At the r²SCAN level, MgNiSn₂ (Cmmm, no. 65) shows an unscreened Drude plasma energy of 4.97 eV, a minimum Drude plasma frequency over polarization directions of 3.76 eV, a lowest plasmon excitation energy of 13.81 eV, an opaque-surface solar absorptance α_sol of 40 %, a VLT (10 nm film) of 19 % and a width of the photon-energy range with hyperbolic dispersion of 0.01 eV.

According to r2SCAN+U, PbUNbO₆ (P3̄1c, no. 163) has an E above hull of 49 meV per atom and a crystal density of 7.48 g/cm^3.

According to r2SCAN+rVV10, La₃CoBi (I4/mcm, no. 140) has a mean atoms-in-molecules (AIM) basin volume for La of 26.2 Å3, a mean atoms-in-molecules (AIM) basin volume for Co of 19.9 Å3 and a mean atoms-in-molecules (AIM) basin volume for Bi of 50.3 Å3.

According to r²SCAN, CrMnFe₆ (R3̄m, no. 166) has an unsigned quadrupole coupling constant (QCC) of Mn of 12.9 MHz and a highest NQR transition frequency for Mn of 3.88 MHz.

At the r²SCAN level, alpha-BaCaAlF₇ shows a shear modulus of 30.4 GPa, an E of 79.5 GPa, a ν of 0.31, a crystal density of 4.16 g/cm^3, a bulk modulus of 68.4 GPa and an elastic anisotropy index Aᵁ of 0.60.

According to r2SCAN+rVV10, BaLa2S4 (Pnma) has a me*[010] of 0.63 mₑ, an electron effective mass along [001] of 0.64 mₑ and an electron effective mass along a of 0.88 mₑ.

According to r2SCAN+rVV10, ScMgBi₂ (R3m, no. 160) has a scandium 3d occupation number per atom of 1.8, an occupied Sc 3d band centre relative to EF of -1.78 eV, a bismuth 6s occupation number per atom of 1.8, an occupied Bi 6s band centre relative to EF of -10.86 eV, a bismuth 6p occupation number per atom of 4.1 and an occupied Bi 6p band centre relative to EF of -2.41 eV.

According to r2SCAN+U, CsNiGaF6 (P312) has a magnetic moment of 0.22 μ_B/atom.